layered Ruddlesden-Popper perovskite Sr4Zr3O10, P21/c phase, (001) film, biaxial strain of +2% | LDA (remark: not checked against measurements; the Ruddlesden-Popper cell can't hold tilts that may lower it) | strain energy E_strain relative to the zero-stress cell: 151.8 meV per formula unit | mean in-plane stress (positive for tension): 5.1 GPa
hydroxylated hexagonal La2O3(0001), with 10.0 OH per nm², band of the bend of OH bonded to three La (mixed with the bend of OH bonded to Hf and two La; the 3rd highest in wavenumber of 3 such; 6 modes per cell) at the reacting site after the step O-H* + HfCl4 → O-HfCl3* + HCl, 1.2 nm² cell | r²SCAN+rVV10 (remark: such values missed their lab check in r2SCAN+rVV10; one of several forms of this termination; the product may have lower forms; less sure, as it couples to atoms that were held) | intensity-weighted average harmonic wavenumber: 500 1/cm | vibrational wavenumber in the harmonic approximation with hydrogen exchanged for deuterium: 367 1/cm
amorphous In-Ga-Zn oxide (In:Ga:Zn = 2:1:3), H atom (of a hydroxyl; nearest O at 1.012 and 1.62 Å; its O has Ga at 1.91 Å (which has 4 O), Zn at 2.23 Å (5 O), In at 2.30 Å (6 O)) at interstitial H (charge +1; as a hydroxyl; nearest metals Ga at 2.2 Å, Zn at 2.4 Å, Zn at 2.6 Å, Ga at 2.9 Å and In at 2.9 Å) | HSE06 on r²SCAN geometries (remark: such values missed their lab check, which had only other elements; a learned potential made the glass) | ²H C_Q: 0.169 MHz | ηQ: 0.05
amorphous In-Ga-Zn-O (In:Ga:Zn = 4:1:1), Zn atom (bonded to 5 O at 2.00 to 2.13 Å), quenched structure 7, no defects | r2SCAN (remark: such values missed their lab check; a learned potential made the glass) | ⁶⁷Zn NQCC (C_Q): -11.0 MHz | ηQ: 0.85